Relaxed structures from a DFT study of Au on Ge's site in Ge (Fd-3m)

They can include metastable forms and reference structures, such as a clean host or a free molecule. Learned potentials proposed many of the starting structures, and made any amorphous part.

A periodic cell (AuGe255, net moment 1 μB), relaxed in r2SCAN:
256
Lattice="-11.352 11.352 11.352 11.352 -11.352 11.352 11.352 11.352 -11.352" pbc="T T T"
Ge 12.767 9.929 -9.931
Ge 11.315 11.372 -8.568
Ge 9.928 9.936 -7.114
Ge 14.187 5.674 -5.675
Ge 5.674 8.513 -5.675
Ge 11.35 8.517 -5.687
Ge 8.512 11.352 -5.69
Ge 7.103 4.257 -4.257
Ge 12.768 4.257 -4.257
Ge 4.259 7.096 -4.251
Ge 9.933 7.098 -4.262
Ge 15.602 7.099 -4.259
Ge 7.096 9.935 -4.262
Ge 18.443 4.256 -4.24
Ge 2.833 2.835 -2.792
Ge 8.518 2.837 -2.836
Ge 14.185 2.839 -2.836
Ge 5.693 5.683 -2.841
Ge 11.352 5.679 -2.84
Ge 17.019 5.679 -2.834
Ge 2.843 8.525 -2.839
Ge 8.521 8.521 -2.843
Ge 5.681 11.358 -2.842
Ge 2.839 14.191 -2.838
Ge 7.101 1.418 -1.415
Ge 12.769 1.416 -1.418
Ge 4.276 4.277 -1.416
Ge 9.934 4.26 -1.418
Ge 15.602 4.258 -1.415
Ge 1.437 7.106 -1.413
Ge 7.107 7.106 -1.42
Ge 12.767 7.103 -1.423
Ge 4.267 9.942 -1.419
Ge 9.938 9.941 -1.424
Ge 1.42 12.771 -1.417
Ge 7.102 12.776 -1.424
Ge 4.264 15.607 -1.423
Ge 1.419 18.443 -1.414
Ge 1.453 1.402 -1.345
Ge 5.683 2.842 0
Ge 11.351 2.838 0.001
Ge 17.02 2.834 0
Ge 8.519 5.682 0.002
Ge 14.184 5.682 -0.002
Ge 2.938 5.771 0.005
Ge 0.003 8.517 0
Ge 11.352 8.521 0
Ge 5.723 8.56 -0.002
Ge 2.844 11.356 0.002
Ge 8.533 11.372 -0.002
Ge -0.001 14.19 0.002
Ge 5.682 14.19 0
Ge 2.844 17.024 -0.002
Au 0.001 2.84 0.079
Ge 21.194 1.348 1.292
Ge 1.512 4.327 1.295
Ge 4.268 1.421 1.424
Ge 9.933 1.415 1.42
Ge 15.601 1.414 1.419
Ge 7.101 4.261 1.419
Ge 12.769 4.261 1.42
Ge 18.435 4.255 1.423
Ge -1.416 7.098 1.42
Ge 9.936 7.103 1.422
Ge 15.601 7.101 1.421
Ge 4.328 7.164 1.428
Ge 1.423 9.937 1.419
Ge 7.127 9.965 1.423
Ge 4.263 12.774 1.422
Ge 1.422 15.609 1.419
Ge 8.519 -2.845 2.845
Ge 5.686 -0.002 2.84
Ge 11.353 -0.005 2.842
Ge 17.013 -0.012 2.84
Ge 8.517 2.838 2.837
Ge 14.186 2.838 2.837
Ge 19.87 2.803 2.794
Ge 2.835 2.873 2.796
Ge 0.037 5.656 2.784
Ge 5.691 5.688 2.84
Ge 11.35 5.68 2.842
Ge 17.017 5.678 2.84
Ge -2.839 8.518 2.837
Ge 2.849 8.525 2.839
Ge 8.522 8.525 2.845
Ge -0.001 11.353 2.835
Ge 5.686 11.359 2.844
Ge -2.842 14.191 2.84
Ge 2.84 14.189 2.839
Ge -0.001 17.026 2.835
Ge 2.838 19.86 2.838
Ge 4.255 -1.417 4.25
Ge 1.403 1.437 4.198
Ge 18.44 1.414 4.244
Ge -1.403 4.239 4.197
Ge 4.264 4.261 4.245
Ge 1.423 7.092 4.238
Ge 7.097 -4.26 4.266
Ge 12.766 -4.266 4.272
Ge 9.933 -1.425 4.265
Ge 15.597 -1.425 4.262
Ge 7.1 1.419 4.258
Ge 12.768 1.419 4.257
Ge 9.935 4.256 4.257
Ge 15.602 4.257 4.258
Ge 7.106 7.101 4.262
Ge 12.77 7.1 4.264
Ge -1.419 9.935 4.255
Ge 4.261 9.942 4.261
Ge 9.936 9.941 4.271
Ge -4.259 12.77 4.262
Ge 1.416 12.772 4.255
Ge 7.101 12.775 4.271
Ge -1.418 15.608 4.255
Ge 4.258 15.609 4.261
Ge -4.263 18.438 4.261
Ge 1.417 18.444 4.255
Ge 2.823 0.015 5.641
Ge 0 2.838 5.65
Ge -2.824 5.661 5.64
Ge 8.517 -5.681 5.696
Ge 14.183 -5.683 5.699
Ge 5.674 -2.837 5.677
Ge 11.353 -2.844 5.69
Ge 8.517 0 5.679
Ge 14.186 0.002 5.677
Ge 5.679 2.839 5.67
Ge 11.351 2.838 5.677
Ge 17.025 2.836 5.669
Ge 2.839 5.676 5.663
Ge 8.517 5.674 5.677
Ge 14.186 5.676 5.679
Ge -5.675 8.512 5.677
Ge 0.002 8.51 5.664
Ge 5.677 8.515 5.676
Ge 11.35 8.519 5.69
Ge -2.837 11.353 5.677
Ge 2.833 11.354 5.674
Ge 8.519 11.359 5.698
Ge -5.677 14.191 5.686
Ge -0.001 14.19 5.675
Ge 5.675 14.188 5.685
Ge -2.835 17.026 5.674
Ge 12.765 -7.102 7.132
Ge 9.933 -4.264 7.119
Ge 1.416 -1.408 7.075
Ge 7.091 -1.415 7.094
Ge 12.77 -1.414 7.098
Ge -1.418 1.422 7.077
Ge 4.247 1.422 7.075
Ge 9.934 1.42 7.098
Ge 15.608 1.419 7.093
Ge -4.248 4.254 7.075
Ge 1.416 4.254 7.077
Ge 7.095 4.256 7.094
Ge 12.769 4.255 7.098
Ge -7.092 7.091 7.094
Ge -1.417 7.084 7.075
Ge 4.255 7.093 7.09
Ge 9.932 7.089 7.098
Ge -4.251 9.929 7.093
Ge 1.417 9.929 7.09
Ge 7.092 9.931 7.101
Ge -7.094 12.772 7.113
Ge -1.417 12.771 7.096
Ge 4.247 12.77 7.095
Ge 2.831 -2.828 8.505
Ge 8.51 -2.834 8.52
Ge 0 0.005 8.502
Ge 5.666 0.005 8.506
Ge 11.351 0.002 8.518
Ge -2.834 2.838 8.503
Ge 2.833 2.838 8.503
Ge 8.513 2.837 8.515
Ge -5.667 5.67 8.506
Ge -0.001 5.67 8.502
Ge 5.67 5.669 8.51
Ge 11.352 5.674 8.517
Ge -8.511 8.509 8.52
Ge -2.832 8.504 8.505
Ge 2.83 8.507 8.509
Ge 8.508 8.502 8.513
Ge -5.668 11.349 8.519
Ge -0.001 11.348 8.512
Ge 5.658 11.345 8.511
Ge 8.516 -8.511 8.558
Ge 11.346 -5.695 8.569
Ge 7.065 -4.23 9.93
Ge 4.242 -1.405 9.927
Ge 9.932 -1.416 9.938
Ge 1.415 1.423 9.925
Ge 7.087 1.421 9.929
Ge -1.416 4.253 9.925
Ge 4.249 4.252 9.928
Ge 9.931 4.257 9.935
Ge -4.243 7.081 9.927
Ge 1.413 7.086 9.928
Ge 7.084 7.085 9.933
Ge -7.067 9.907 9.93
Ge -1.417 9.925 9.929
Ge 4.244 9.922 9.932
Ge 9.913 9.921 9.938
Ge 7.074 12.751 9.935
Ge 9.896 -7.079 10.007
Ge 2.818 5.656 11.35
Ge 8.473 -5.641 11.367
Ge 5.654 -2.819 11.357
Ge 2.828 0.009 11.353
Ge 8.507 0.003 11.351
Ge -0.001 2.838 11.352
Ge 5.669 2.837 11.351
Ge -2.83 5.667 11.353
Ge 8.507 5.672 11.354
Ge -5.656 8.495 11.357
Ge -0.001 8.506 11.351
Ge 5.628 8.467 11.35
Ge 11.348 8.511 11.352
Ge -8.474 11.317 11.368
Ge -2.833 11.345 11.351
Ge 2.832 11.345 11.354
Ge 8.413 11.256 11.356
Ge 1.415 -1.413 12.775
Ge 7.09 -1.415 12.773
Ge -1.41 1.428 12.776
Ge 4.251 1.421 12.774
Ge 9.929 1.419 12.771
Ge 1.409 4.247 12.777
Ge -4.252 4.254 12.774
Ge 7.087 4.254 12.774
Ge -7.091 7.09 12.773
Ge -1.417 7.088 12.775
Ge 4.224 7.063 12.775
Ge 9.928 7.091 12.771
Ge -4.25 9.927 12.774
Ge 1.414 9.925 12.774
Ge 7.023 9.864 12.779
Ge 2.832 -2.832 14.197
Ge 0.001 0.005 14.2
Ge 5.67 0.004 14.196
Ge -2.834 2.839 14.2
Ge 2.833 2.836 14.2
Ge -5.671 5.672 14.196
Ge -0.002 5.67 14.2
Ge 5.665 5.668 14.196
Ge 2.829 8.503 14.197
Ge 8.502 8.503 14.19
Ge 7.095 -4.259 15.602
Ge 4.254 -1.416 15.618
Ge 1.416 1.422 15.625
Ge -1.418 4.254 15.625
Ge 4.25 4.253 15.623
Ge 2.834 0.005 17.048
Ge 0 2.838 17.053
Ge 1.417 -1.413 18.471
Ge -1.415 1.425 18.484
Ge 0.004 0.018 19.92

A periodic cell (AuGe255, charge -1, net moment 2 μB), relaxed in r2SCAN:
256
Lattice="-11.352 11.352 11.352 11.352 -11.352 11.352 11.352 11.352 -11.352" pbc="T T T"
Ge 11.305 11.389 -8.545
Ge 7.094 7.095 -7.095
Ge 12.77 7.108 -7.102
Ge 9.933 9.94 -7.1
Ge 8.518 5.677 -5.679
Ge 14.185 5.682 -5.683
Ge 5.673 8.512 -5.674
Ge 11.347 8.517 -5.678
Ge 8.505 11.35 -5.677
Ge 12.769 4.259 -4.261
Ge 4.257 7.091 -4.254
Ge 9.935 7.096 -4.257
Ge 15.604 7.097 -4.259
Ge 7.093 9.932 -4.254
Ge 7.092 15.608 -4.26
Ge 4.234 12.77 -4.235
Ge 14.188 2.84 -2.84
Ge 5.687 5.676 -2.839
Ge 11.352 5.676 -2.837
Ge 17.022 5.677 -2.84
Ge 2.833 8.503 -2.832
Ge 8.517 8.516 -2.838
Ge 5.671 11.35 -2.834
Ge 2.824 14.191 -2.823
Ge 8.513 14.188 -2.842
Ge 12.771 1.418 -1.42
Ge 18.445 1.413 -1.413
Ge 1.496 1.479 -1.422
Ge 4.266 4.258 -1.431
Ge 9.933 4.256 -1.418
Ge 15.607 4.255 -1.418
Ge 1.421 7.073 -1.415
Ge 7.102 7.098 -1.42
Ge 12.769 7.098 -1.42
Ge 4.256 9.928 -1.417
Ge 9.936 9.938 -1.421
Ge 1.413 12.767 -1.411
Ge 7.094 12.772 -1.419
Ge 4.255 15.612 -1.416
Ge 1.418 18.459 -1.416
Ge 8.515 -0.002 0
Ge 14.188 -0.002 0.001
Ge 19.839 -0.003 0.036
Au -0.002 2.774 0.003
Ge 5.677 2.838 -0.002
Ge 11.351 2.837 0
Ge 17.026 2.838 0.003
Ge 2.862 5.677 0.009
Ge 8.516 5.677 0.002
Ge 14.187 5.677 -0.002
Ge 0 8.497 0
Ge 5.692 8.525 0.001
Ge 11.351 8.517 0
Ge 2.837 11.346 0.003
Ge 8.52 11.359 0
Ge -0.001 14.191 0
Ge 5.675 14.19 0.001
Ge 2.837 17.035 0
Ge -0.001 19.885 0
Ge 1.41 -1.378 1.406
Ge 7.099 -1.423 1.421
Ge 12.769 -1.422 1.42
Ge 4.258 1.413 1.415
Ge 9.932 1.418 1.421
Ge 15.606 1.417 1.421
Ge 21.204 1.476 1.422
Ge 1.446 4.233 1.372
Ge 7.096 4.255 1.419
Ge 12.77 4.256 1.419
Ge 18.438 4.257 1.433
Ge 4.279 7.106 1.415
Ge 9.934 7.098 1.421
Ge 15.601 7.098 1.421
Ge 1.418 9.922 1.417
Ge 7.105 9.942 1.42
Ge -1.414 12.767 1.412
Ge 4.256 12.769 1.42
Ge 1.417 15.614 1.416
Ge 2.826 -2.815 2.825
Ge 8.516 -2.841 2.84
Ge 19.859 -2.833 2.84
Ge 5.681 0.002 2.836
Ge 11.352 -0.001 2.84
Ge 17.016 -0.007 2.847
Ge 2.848 2.848 2.83
Ge 8.515 2.84 2.841
Ge 14.187 2.836 2.84
Ge 0.019 5.639 2.806
Ge 5.681 5.678 2.84
Ge 11.351 5.676 2.838
Ge 17.017 5.676 2.84
Ge -2.834 8.503 2.832
Ge 2.84 8.504 2.836
Ge 8.518 8.519 2.842
Ge 0.001 11.345 2.834
Ge 5.678 11.352 2.841
Ge -2.825 14.191 2.824
Ge 2.833 14.19 2.833
Ge -0.001 17.036 2.834
Ge 19.805 2.813 2.88
Ge 1.409 1.423 4.23
Ge -1.428 4.247 4.236
Ge 1.413 7.082 4.247
Ge -4.235 12.77 4.236
Ge 7.095 -4.258 4.26
Ge 12.769 -4.263 4.263
Ge 4.255 -1.414 4.252
Ge 9.934 -1.422 4.26
Ge 15.598 -1.424 4.262
Ge 7.099 1.417 4.26
Ge 12.768 1.418 4.261
Ge 18.398 1.417 4.297
Ge 4.27 4.254 4.262
Ge 9.934 4.259 4.261
Ge 15.6 4.258 4.264
Ge 7.1 7.097 4.26
Ge 12.768 7.096 4.258
Ge -1.417 9.926 4.252
Ge 4.256 9.929 4.256
Ge 9.934 9.938 4.265
Ge 1.417 12.769 4.253
Ge 7.096 12.771 4.264
Ge -1.415 15.612 4.251
Ge 4.249 15.611 4.251
Ge -5.644 14.188 5.648
Ge 8.512 -5.679 5.684
Ge 14.185 -5.683 5.685
Ge 5.673 -2.836 5.674
Ge 11.349 -2.843 5.681
Ge 2.829 0.009 5.662
Ge 8.516 -0.002 5.679
Ge 14.183 -0.004 5.684
Ge -0.003 2.838 5.662
Ge 5.687 2.838 5.683
Ge 11.351 2.839 5.681
Ge 16.994 2.836 5.705
Ge -2.834 5.668 5.667
Ge 2.839 5.673 5.669
Ge 8.518 5.682 5.683
Ge 14.185 5.677 5.679
Ge -5.674 8.512 5.675
Ge 0.002 8.508 5.672
Ge 5.678 8.516 5.679
Ge 11.356 8.517 5.679
Ge -2.832 11.348 5.669
Ge 2.835 11.35 5.673
Ge 8.521 11.361 5.691
Ge 0 14.19 5.672
Ge 5.664 14.19 5.67
Ge 12.779 -7.104 7.116
Ge 9.938 -4.269 7.104
Ge 1.417 -1.414 7.087
Ge 7.095 -1.423 7.097
Ge 12.768 -1.426 7.1
Ge -1.421 1.42 7.087
Ge 4.255 1.419 7.088
Ge 9.934 1.417 7.1
Ge 1.418 4.253 7.086
Ge 7.102 4.259 7.102
Ge 12.766 4.261 7.101
Ge -7.095 7.095 7.096
Ge -1.419 7.089 7.089
Ge 4.256 7.094 7.093
Ge 9.933 7.108 7.103
Ge -4.248 9.928 7.091
Ge 1.417 9.93 7.093
Ge 7.096 9.938 7.1
Ge -7.048 12.77 7.056
Ge -1.417 12.77 7.092
Ge 4.252 12.769 7.093
Ge -4.249 15.61 7.089
Ge 7.081 15.605 7.091
Ge 8.504 -8.505 8.523
Ge 11.333 -5.711 8.545
Ge 2.833 -2.833 8.51
Ge 8.511 -2.848 8.517
Ge -0.001 0.004 8.508
Ge 5.673 0 8.512
Ge 11.35 -0.006 8.519
Ge 2.839 2.84 8.51
Ge 8.518 2.838 8.52
Ge -5.674 5.675 8.514
Ge 0.001 5.671 8.509
Ge 5.68 5.68 8.515
Ge 11.352 5.684 8.519
Ge -8.509 8.519 8.513
Ge -2.832 8.508 8.511
Ge 2.835 8.511 8.512
Ge 8.525 8.537 8.528
Ge -5.665 11.346 8.506
Ge -0.001 11.351 8.513
Ge 5.67 11.354 8.517
Ge -8.455 14.167 8.473
Ge -2.836 14.188 8.512
Ge 7.074 -4.248 9.937
Ge 4.246 -1.41 9.932
Ge 9.933 -1.43 9.936
Ge 1.417 1.423 9.93
Ge 7.095 1.417 9.933
Ge -1.416 4.251 9.93
Ge 4.258 4.258 9.931
Ge 9.934 4.262 9.937
Ge -4.245 7.083 9.933
Ge 1.416 7.09 9.931
Ge 7.097 7.106 9.934
Ge -7.069 9.917 9.933
Ge -1.418 9.93 9.932
Ge 4.252 9.929 9.932
Ge 9.94 9.975 9.948
Ge -4.255 12.77 9.932
Ge 9.908 -7.119 9.976
Ge 8.491 -5.677 11.345
Ge 8.514 -0.006 11.35
Ge -5.658 8.5 11.35
Ge -8.491 11.351 11.318
Ge 5.66 -2.828 11.352
Ge 2.832 0.007 11.353
Ge -0.001 2.836 11.352
Ge 5.676 2.838 11.352
Ge -2.831 5.667 11.353
Ge 2.829 5.667 11.352
Ge 8.514 5.683 11.353
Ge 0 8.511 11.352
Ge 5.655 8.499 11.355
Ge 9.931 -4.279 12.768
Ge 1.415 -1.414 12.773
Ge 7.095 -1.425 12.77
Ge -1.418 1.423 12.775
Ge 4.257 1.42 12.772
Ge -4.259 4.258 12.773
Ge 1.415 4.251 12.775
Ge 7.096 4.26 12.769
Ge -7.098 7.106 12.771
Ge -1.417 7.09 12.773
Ge 4.243 7.083 12.772
Ge 9.933 7.107 12.769
Ge 7.066 9.915 12.772
Ge 2.834 -2.836 14.19
Ge 0 0.004 14.196
Ge 5.68 -0.002 14.187
Ge -2.84 2.84 14.195
Ge 2.838 2.836 14.194
Ge -5.681 5.68 14.189
Ge -0.002 5.671 14.196
Ge 5.673 5.675 14.191
Ge 2.831 8.508 14.193
Ge 7.094 -4.261 15.607
Ge 4.258 -1.42 15.607
Ge 1.42 1.42 15.618
Ge -1.419 4.253 15.618
Ge 4.259 4.256 15.612
Ge 2.846 -0.002 17.03
Ge 0.002 2.838 17.042
Ge 1.417 -1.411 18.454
Ge -1.41 1.423 18.474
Ge 0.044 0.037 19.898

A periodic cell (AuGe255, charge +1), relaxed in r2SCAN:
256
Lattice="-11.352 11.352 11.352 11.352 -11.352 11.352 11.352 11.352 -11.352" pbc="T T T"
Ge 12.767 7.107 -7.107
Ge 9.925 9.969 -7.131
Ge 5.675 8.515 -5.677
Ge 11.353 8.54 -5.702
Ge 8.509 11.361 -5.684
Ge 4.261 7.09 -4.252
Ge 9.934 7.112 -4.274
Ge 15.591 7.103 -4.265
Ge 7.093 9.934 -4.259
Ge 7.093 15.606 -4.263
Ge 5.71 5.688 -2.849
Ge 11.353 5.688 -2.85
Ge 17.002 5.68 -2.842
Ge 2.837 8.5 -2.831
Ge 8.525 8.525 -2.845
Ge 5.673 11.351 -2.838
Ge 2.83 14.192 -2.829
Ge 8.511 14.189 -2.841
Ge 1.543 1.467 -1.371
Ge 4.303 4.268 -1.43
Ge 9.937 4.263 -1.425
Ge 15.589 4.259 -1.421
Ge 1.419 7.071 -1.405
Ge 7.115 7.105 -1.421
Ge 12.764 7.103 -1.423
Ge 4.257 9.926 -1.417
Ge 9.938 9.942 -1.421
Ge 1.417 12.767 -1.413
Ge 7.093 12.771 -1.419
Ge 4.258 15.609 -1.419
Ge 1.42 18.454 -1.414
Au -0.001 2.838 0
Ge 5.7 2.838 0
Ge 11.351 2.838 0
Ge 17.003 2.838 0
Ge 2.901 5.695 -0.006
Ge 8.526 5.682 0.001
Ge 14.177 5.682 0
Ge -0.001 8.502 0
Ge 5.702 8.529 -0.005
Ge 11.351 8.522 0
Ge 2.84 11.348 0.001
Ge 8.521 11.361 -0.002
Ge -0.001 14.19 0
Ge 5.675 14.19 0
Ge 2.84 17.031 -0.001
Ge -0.001 19.877 0
Ge 1.419 -1.395 1.405
Ge 4.303 1.407 1.431
Ge 9.937 1.413 1.425
Ge 15.589 1.417 1.421
Ge 21.16 1.467 1.371
Ge 1.543 4.209 1.371
Ge 7.114 4.259 1.421
Ge 12.766 4.263 1.425
Ge 18.4 4.268 1.431
Ge 4.3 7.115 1.428
Ge 9.939 7.103 1.423
Ge 15.588 7.105 1.421
Ge 1.42 9.926 1.414
Ge 7.11 9.945 1.424
Ge 4.258 12.77 1.419
Ge 1.417 15.613 1.414
Ge 2.837 -2.824 2.831
Ge 19.861 -2.83 2.829
Ge 5.71 -0.012 2.85
Ge 11.353 -0.012 2.85
Ge 17.002 -0.005 2.843
Ge -0.014 0.071 2.767
Ge 8.526 2.839 2.844
Ge 14.177 2.837 2.844
Ge 0.013 5.605 2.767
Ge 5.701 5.681 2.843
Ge 11.35 5.688 2.85
Ge 16.993 5.687 2.85
Ge 2.842 8.506 2.829
Ge 8.522 8.523 2.844
Ge -0.001 11.346 2.83
Ge 5.677 11.351 2.839
Ge -2.831 14.192 2.829
Ge 2.83 14.188 2.829
Ge 8.511 14.191 2.842
Ge 0 17.034 2.83
Ge 2.901 2.832 2.857
Ge 19.802 2.844 2.857
Ge 1.419 1.433 4.233
Ge -1.42 4.243 4.233
Ge 1.426 7.059 4.221
Ge -1.416 9.921 4.245
Ge -4.242 12.766 4.245
Ge 1.413 12.769 4.248
Ge -1.414 15.611 4.248
Ge 4.241 15.614 4.245
Ge 7.093 -4.258 4.26
Ge 12.767 -4.269 4.269
Ge 18.445 -4.255 4.256
Ge 4.261 -1.415 4.253
Ge 9.934 -1.437 4.275
Ge 15.591 -1.427 4.265
Ge 7.115 1.417 4.267
Ge 12.764 1.415 4.266
Ge 18.403 1.41 4.277
Ge 4.3 4.265 4.277
Ge 9.939 4.261 4.266
Ge 15.588 4.259 4.267
Ge 7.111 7.103 4.265
Ge 12.769 7.112 4.275
Ge 4.257 9.93 4.256
Ge 9.936 9.945 4.269
Ge 7.093 12.773 4.264
Ge -0.002 8.488 5.65
Ge 8.509 -5.685 5.684
Ge 14.189 -5.683 5.69
Ge 11.353 -2.864 5.702
Ge 5.675 -2.839 5.677
Ge 2.837 0.007 5.662
Ge 8.525 -0.007 5.688
Ge 14.18 -0.006 5.685
Ge -0.001 2.838 5.665
Ge 5.702 2.833 5.691
Ge 11.351 2.838 5.684
Ge 17.001 2.843 5.691
Ge -2.838 5.669 5.662
Ge 2.842 5.667 5.668
Ge 8.522 5.681 5.685
Ge 14.177 5.683 5.688
Ge -5.676 8.515 5.677
Ge 5.676 8.513 5.675
Ge 11.35 8.54 5.702
Ge -2.83 11.346 5.667
Ge 2.825 11.345 5.665
Ge 8.514 11.359 5.69
Ge -5.65 14.195 5.661
Ge -0.001 14.19 5.668
Ge 5.649 14.185 5.661
Ge -2.827 17.035 5.665
Ge 2.828 17.033 5.667
Ge 12.771 -7.109 7.119
Ge 9.925 -4.293 7.131
Ge 1.415 -1.407 7.083
Ge 7.093 -1.422 7.096
Ge 12.767 -1.431 7.107
Ge -1.421 1.424 7.088
Ge 4.257 1.421 7.089
Ge 9.938 1.417 7.104
Ge 15.593 1.414 7.108
Ge 1.42 4.252 7.088
Ge 7.11 4.262 7.108
Ge 12.765 4.259 7.104
Ge -7.095 7.097 7.096
Ge -1.416 7.083 7.083
Ge 4.257 7.094 7.093
Ge 9.936 7.107 7.107
Ge -4.241 9.925 7.087
Ge 1.417 9.915 7.078
Ge 7.09 9.937 7.1
Ge -7.052 12.762 7.075
Ge -1.413 12.767 7.087
Ge 4.236 12.769 7.085
Ge -4.237 15.611 7.085
Ge 1.412 15.613 7.087
Ge 7.051 15.617 7.075
Ge 2.828 -2.829 8.508
Ge 8.509 -2.846 8.523
Ge 0 0.008 8.508
Ge 5.673 -0.001 8.513
Ge 11.352 -0.006 8.522
Ge 2.84 2.839 8.511
Ge 8.521 2.836 8.523
Ge -5.675 5.676 8.513
Ge -0.001 5.668 8.508
Ge 5.677 5.677 8.514
Ge 11.351 5.682 8.522
Ge -8.51 8.522 8.523
Ge -2.83 8.505 8.508
Ge 2.825 8.502 8.507
Ge 8.514 8.528 8.521
Ge -5.651 11.347 8.509
Ge -0.002 11.34 8.502
Ge 5.641 11.34 8.502
Ge -8.452 14.196 8.495
Ge -2.826 14.189 8.508
Ge 2.825 14.19 8.508
Ge 8.45 14.184 8.495
Ge 11.338 -5.747 8.585
Ge 7.051 -4.237 9.925
Ge 4.241 -1.407 9.928
Ge 9.931 -1.426 9.938
Ge 1.417 1.424 9.929
Ge 7.093 1.419 9.933
Ge -1.418 4.251 9.929
Ge 4.258 4.257 9.933
Ge 9.934 4.261 9.939
Ge -4.242 7.082 9.928
Ge 1.413 7.086 9.931
Ge 7.093 7.101 9.935
Ge -7.052 9.913 9.925
Ge -1.413 9.924 9.929
Ge 4.236 9.923 9.931
Ge 9.932 9.957 9.947
Ge -4.238 12.769 9.931
Ge 1.414 12.765 9.927
Ge 7.048 12.759 9.922
Ge 9.807 -7.143 9.981
Ge 2.83 5.667 11.35
Ge 5.649 8.499 11.347
Ge 8.45 11.333 11.346
Ge 8.45 -5.657 11.358
Ge 5.649 -2.823 11.357
Ge 2.83 0.009 11.354
Ge 8.511 -0.004 11.351
Ge -0.001 2.838 11.352
Ge 5.675 2.838 11.352
Ge -2.831 5.667 11.354
Ge 8.511 5.679 11.353
Ge -5.65 8.499 11.357
Ge -0.001 8.506 11.352
Ge -8.452 11.333 11.358
Ge -2.826 11.346 11.351
Ge 2.825 11.346 11.353
Ge 9.932 -4.281 12.757
Ge 1.413 -1.41 12.773
Ge 7.094 -1.426 12.769
Ge -1.418 1.424 12.775
Ge 4.258 1.419 12.771
Ge 9.934 1.415 12.766
Ge -4.259 4.257 12.771
Ge 1.417 4.251 12.775
Ge 7.093 4.257 12.771
Ge -7.095 7.101 12.769
Ge -1.414 7.086 12.773
Ge 4.241 7.082 12.776
Ge 9.931 7.102 12.766
Ge -4.237 9.923 12.773
Ge 1.412 9.924 12.775
Ge 7.05 9.913 12.779
Ge 8.514 -2.852 14.183
Ge 2.825 -2.827 14.197
Ge -0.001 0.008 14.196
Ge 5.677 -0.001 14.191
Ge 2.84 2.837 14.194
Ge -5.679 5.677 14.191
Ge 0 5.668 14.196
Ge 5.673 5.676 14.191
Ge -2.827 8.502 14.197
Ge 2.828 8.505 14.196
Ge 7.09 -4.262 15.605
Ge 4.257 -1.418 15.612
Ge 1.42 1.424 15.616
Ge -1.421 4.252 15.616
Ge 4.257 4.255 15.616
Ge 2.842 0.009 17.036
Ge -0.001 2.838 17.04
Ge 1.426 -1.383 18.483
Ge -1.42 1.433 18.471
Ge 0.013 0.071 19.937
